Ga8As7P (F-43m), (331) surface / r2SCAN (remark: may be polar) / surface energy: 0.93 J/m2
(010)-oriented ordered Mg0.25Cd0.75Te surface (Amm2, No. 38) / r2SCAN / surface energy: 0.37 J/m2